Computed values

| Crystal | Case | Theory | Remark | VBM depth below vacuum [eV] |
|---|---|---|---|---|
| As2S3 | sheet | PBEsol+D3 | - | 5.78 |
| tin selenide | nanosheet | hybrid DFT (HSE06) | - | 4.40 |
| SnSb2Se2Te2 | nanosheet | hybrid DFT (HSE06) | doubtful | 4.84 |
| MoSSe | sheet | r²SCAN+rVV10 | doubtful | 6.22 |
| BiSbS3 | nanosheet | HSE06@PBE | doubtful | 6.44 |
| In3GaSe3S | nanosheet, biaxial in-plane strain ε = +2.4% | DFT (r2SCAN) | - | 6.15 |
| ZrSSe | sheet | LAK | - | 6.18 |
| Mo4Se7S | nanosheet, biaxial in-plane strain ε = +2% | PW91 | doubtful | 5.43 |
| Sn2Ge2SSe3 | nanosheet, biaxial in-plane strain ε = +1% | HSEsol | doubtful | 4.62 |
| vanadium ditelluride | nanosheet | DFT (PBE) | - | 4.90 |
| SiP | sheet | HSE06@PBE | - | 6.15 |
| W2Se3Te | nanosheet, biaxial in-plane strain ε = +0.8% | r²SCAN+SOC | doubtful | 4.72 |
| W2ZrS3Se3 | nanosheet | HSE03 | doubtful | 5.92 |
| Si3H | nanosheet, biaxial in-plane strain ε = -2% | DFT (r2SCAN) | - | 4.55 |
| In3Al2GaSe6 | nanosheet | PBE0@PBE | doubtful | 6.96 |
| SnSSe | nanosheet | DFT (PBE) | doubtful | 6.09 |
| PtPdS4 | nanosheet, biaxial in-plane strain ε = -1.5% | PBE0@PBE | - | 7.07 |
| tin disulfide | nanosheet, uniaxial Δa/a0 = +1%, with a the shortest lattice vector | r²SCAN+D3(BJ) | - | 7.12 |
| bismuth oxyiodide | nanosheet | PBE0@PBE | - | 7.22 |
| Hf2TeSeS2 | nanosheet, biaxial in-plane strain ε = +1% | HSE06@PBE | - | 6.06 |
| magnesium bromide | nanosheet | HSE06@PBE | - | 8.11 |
| SnPbSSe | nanosheet | PW91 | doubtful | 4.63 |
| AsSbSeTe2 | nanosheet | DFT (PBE) | - | 4.94 |
| InS | sheet | HSE06@PBE | - | 6.86 |